Calculated properties

Formula  Symmetry  Case  Theory  Remark  Net magnetic moment [μB/atom]  observed
rhombohedral Mn₃Cu₃Se₈  R-3m, rhombohedral  all spins aligned parallel  PBEsol  -  0.52  -
B2 CoFe  Pm-3m, cubic  -  PBEsol+SOC  -  2.21  saturation moment per atom = 2.5 μB (0 K)
tetragonal CoOF  P4₁2₁2, tetragonal  ↑↓↑↓ spin order  r2SCAN  -  0.00  -
tetragonal PdCoAu₆  I4/mmm, tetragonal  -  WC  -  0.25  -
tetragonal Ta₄TiNbFe₂  P4/mmm, tetragonal  -  r²SCAN+SOC  -  0.13  -
orthorhombic WMoIr₂Co₄  Amm2, orthorhombic  -0.5% isotropic strain within the (001) plane  PBEsol  -  0.15  -
trigonal Ti₂V₂SSe₇  P3m1, trigonal  -  HSE06+D3(BJ)  -  0.17  -
orthorhombic CoNiZnO₄  Imma, orthorhombic  -  PBEsol  -  0.14  -
monoclinic PbVO₃  P2₁/m, monoclinic  -  B1WC  -  0.20  -
FeIr3  I4/mmm  -  HSE03  -  0.97  -
orthorhombic CaEuFe₄Si₄  Cmmm, orthorhombic  -3% biaxial strain parallel to (010), zero out-of-plane strain  SCAN+rVV10  -  1.10  -
C4H12Br2CuN20  P4nc  on the lattice of C4H12Cl2CuN20  HISS  -  0.03  -
tetragonal WCr₂PtC  P4/mmm, tetragonal  -0.5% isotropic strain within the (001) plane  HISS  -  0.00  -
hexagonal TiCo₇  P-6m2, hexagonal  +1.5% isotropic strain within the (0001) plane  v2-sregTM  doubtful  1.10  -
tetragonal SmNiRuGe₂  I-4m2, tetragonal  under an applied pressure of 1.5 GPa  PBEsol+U  -  1.21  -
Co2Pt2Cu3  C2/m  -0.75% biaxial strain in the (001) plane  HSE06  -  0.69  -